Calculations on C on N's site in InAl7N8 (space group Cm) (site 2a at 0.28 0 0.67) with HSE06 hybrid DFT yield a zero phonon line (electron capture at charge 0) of 2.96 eV, a relaxation energy (electron capture at charge 0) of 0.74 eV, a mean phonon energy (electron capture at charge 0) of 76 meV, a lower bound on the Huang Rhys factor (electron capture at charge 0) of 9.8, a classical barrier to nonradiative capture (electron capture at charge 0) of 1.67 eV and an emission peak if radiative (electron capture at charge 0) of 2.22 eV.